Calculated properties

We ran r2SCAN+rVV10 on niobium nickel selenide (NbNi3Se5) (C2/m) and found that its atomic volume is 18 Å^3/atom.
We ran r2SCAN+rVV10 on copper manganese hafnium sulfide (Cu2MnHfS4) (Pc) and found that its atomic volume is 19 Å^3/atom.